Calculations on Ba4Cd2Sb3P [Cm] with HSE06 yield an electron band mass of 0.70 m_e.